Simulation summary

Q: What does SevenNet-l3i5 (machine-learned potential) give for Pd3Si2 in R-3m?
A: The softest optical mode frequency at q = 0 (negative if unstable) is 40.26 cm-1.